DFT results

## NiPtGe₂ (Pmc2₁), (010) face, 17.9 Å film
PBE results
work function Φ: 4.58 eV

## SnSi₄C₃Ge₂ (I4̄m2)
PET-OMat-S (machine-learned potential) results
mean atomic volume: 15.6 Å³/atom